Simulation summary

## AgAsO3 in R3m, rhombohedral
PBE results
remark: doubtful: it relaxed to a cell whose proportions differ from the given one's by over 8%
calculated min. direct gap: 0.882 eV

## MoReS2Te2 in Imm2, orthorhombic, -1% biaxial strain in the (001) plane
PBE results
calculated electronic band gap: 0.00 eV

## Pb2SbVO6 in P4/mmm
PBEsol results
density of states at the Fermi energy: 0.250 states/eV per atom
DOS spin polarization near EF: 81.74 %
max. atomic spin moment ms: 1.186 μ_B

## CdGeS2 in I4/mcm, +2.25% uniaxial strain along [001]
PBE+D3(BJ) results
density of states at the Fermi energy: 0.375 states/eV per atom
E_strained − E_unstrained: 3.951 meV per atom
uniaxial stress (tension positive): 2.236 GPa

## HfTi5C3N3 in Cm
r2SCAN results
shortest N–neighbor distance in the first coordination shell: 2.112 Å
d_max from N to its first coordination shell: 2.231 Å

## orthorhombic GeS in Pnma, orthorhombic, +3% biaxial strain in the (100) plane
rev-vdW-DF2 results
conduction-band effective mass: 0.31 m₀

## Sn in Immm, orthorhombic
RPBE results
DOS within ~0.4 eV of EF: 0.543 states/eV per atom

## NaMnZn2F7 in Imma, orthorhombic
PBE+U results
unit cell dimension a: 7.246 Å
unit-cell parameter b: 7.392 Å
length of lattice vector c: 10.47 Å

## Cs2Pt3S2Se2 in Fmm2, orthorhombic, +3% uniaxial strain along [100]
LDA results
remark: doubtful
conduction-band effective mass: 0.80 m₀

## CaCdZnS3 in P3m1, trigonal
PET-OMat-S (machine-learned potential) results
V/N: 25.7 A^3/atom

## In8P3As5 in Pm
WC results
remark: doubtful: it includes the strain energy of another functional's geometry
formation energy: -0.20 eV/atom

## zinc-blende AgI, +3% biaxial strain in the (001) plane
HSE06 results
calculated electronic band gap: 2.44 eV
experimental value: unstrained AgI (zincblende, F-43m): band gap = 2.8 eV